compound, symmetry, theory, remark, result
AgCo4Sc5, "P4/mmm, #123", r2SCAN, "metallic, and in good metals electrons carry most of the heat", Pugh's ductility index (B/G) 1.67; longitudinal sound velocity 5.44 km/s; transverse sound velocity 3.14 km/s; mean sound velocity vm 3.48 km/s; characteristic Debye temperature Θ 408 K; amorphous limit of the lattice thermal conductivity 1.0 W/(m·K)
Sr2Pd2Pt, Immm, r2SCAN, -, average volume per atom 23 Å³/atom
Ca5Zn6, "Cmmm, #65", r2SCAN, -, elastic stiffness C44 19.5 GPa; elastic stiffness C55 28.5 GPa; elastic stiffness C66 16.2 GPa
K2Zn2Si8O19, C2, r2SCAN, -, 3p-projected electron count per K site in the occupied bands 6.0; band center ε_3p − E_VBM of occupied K states -11.18 eV; 3d-projected electron count per Zn site in the occupied bands 9.9; band center ε_3d − E_VBM of occupied Zn states -3.56 eV; 3p-projected electron count per Si site in the occupied bands 0.9; band center ε_3p − E_VBM of occupied Si states -5.01 eV